DFT results

Within r²SCAN+rVV10, an m-ZrO2 (-111) slab in vacuum (P21/c, 6 cation layers) (with 2 H2O taken up on each face, doped with 1 Ge for Zr per 44 Å² cell, dopants in the outermost cation layer) (remark: this method missed its lab check) is found to have an energy change on moving Ge from the film's middle to the site, negative if favorable of -0.653 eV per Ge.